DFT results

## amorphous InGaZnO4 of low density (4.75 g/cm³), O atom (bonded to 1 In, 1 Ga and 1 Zn at 1.85 to 2.12 Å), defect-free, quenched sample 1
r2SCAN results
remark: such values missed their lab check; a learned potential made the glass
electric quadrupole coupling constant C_Q of the O-17 nucleus: 3.68 MHz
quadrupolar asymmetry parameter ηQ: 0.54